{"formula": "trigonal NbSi3C4", "sg": "P3m1, #156", "xc": "MACE-MPA-0 (machine-learned potential)", "remark": "without LO-TO splitting", "highest zone-center phonon frequency [cm-1]": 787}
{"formula": "rhombohedral Ga3Al2As3Sb2", "sg": "R3m, #160", "xc": "PET-OMat-S (machine-learned potential)", "remark": "without LO-TO splitting", "highest zone-center phonon frequency [cm-1]": 351}
{"formula": "trigonal Ga2AlP2Sb", "sg": "P3m1, #156", "xc": "DFT (PBEsol)", "remark": "without LO-TO splitting", "highest zone-center phonon frequency [cm-1]": 418}
{"formula": "Cd2Zn3S4Se", "sg": "R3m", "xc": "DFT (PBEsol)", "remark": "without LO-TO splitting", "highest zone-center phonon frequency [cm-1]": 335}